Calculations on the reaction N-H* + Zr(OMe)4 → N-Zr(OMe)3* + MeOH (first ligand exchange) on β-Si3N4(0001) with 6.0 NH2 and 6.0 NH per nm² (1.50 nm² cell) with rev-vdW-DF2//r²SCAN+rVV10 (remark: r2SCAN+rVV10 missed its lab check on barriers) yield an activation barrier (from the adsorbed state) of 0.72 eV, a transition-state energy (relative to the separated reactants) of -0.27 eV and a reverse barrier (from the adsorbed products) of 0.27 eV.

Calculations on a Zn atom (bonded to 4 O; 3.05 Å from the defect) at interstitial H (charge +1; as a hydroxyl; nearest metals Zn at 2.4 Å, Zn at 2.4 Å, Zn at 2.6 Å, Zn at 2.6 Å and In at 2.6 Å) in amorphous indium zinc oxide with an atomic In:Zn ratio of 1:3 with r2SCAN (remark: such values missed their lab check; a learned potential made the glass; the sign means little, as η is near 1) yield a quadrupole coupling C_Q of ⁶⁷Zn of 12.3 MHz and a field-gradient asymmetry η of 0.95.